| formula | symmetry | functional | remark | enthalpy of formation [eV per atom] |
|---|---|---|---|---|
| Mn2PtNi9 | P4/mmm | MACE-MPA-0 (machine-learned potential) | - | -0.10 |
| ScAl4N5 | Immm | LDA | doubtful: it includes the strain energy of another functional's geometry | -1.65 |